Simulation summary

Formula, Space group, Case, Theory, Remark, Defect formation enthalpy ΔHf [eV]
Sc3In3GaN7, Cm, "neutral nitrogen vacancy (V_N) (site 2 of 7), 42-atom supercell, referenced to the pure elements", DFT (PBEsol), -, 1.30
In2GaAlO6, R3, "neutral oxygen vacancy (V_O) (site 1 of 2), 40-atom supercell, referenced to the pure elements", DFT (PBEsol), -, 4.62
YScIn2N4, Pmmm, "neutral nitrogen self-interstitial (N_i), 32-atom supercell, referenced to the pure elements", WC, doubtful: it includes the strain energy of another functional's geometry, 2.08
CaH12O6Br2, P321, "neutral bromine self-interstitial (Br_i), 42-atom supercell, referenced to the pure elements", MACE-MPA-0 (machine-learned potential), -, 0.64
ordered Si0.375Ge0.625, P-43m, "neutral silicon vacancy (V_Si), supercell of 32 atoms, under germanium-rich conditions", DFT (PBEsol), doubtful: it includes the strain energy of another functional's geometry, 2.99
PdSeO3, -, "neutral selenium vacancy (V_Se) in a sheet, 20-atom supercell, referenced to the pure elements", DFT-LDA, doubtful: it includes the strain energy of another functional's geometry, 3.70
Ge2BiSb3Te8, Pm, "neutral copper at an interstitial site (Cu_i), 28-atom supercell, referenced to the pure elements", MS2, doubtful: it includes the strain energy of another functional's geometry, 0.44
SnGeSiN4, Pm, "neutral Sn-on-Ge antisite (site 1 of 2), 28-atom cell, from the pure elements", PBE+D3, doubtful: it includes the strain energy of another functional's geometry, 1.17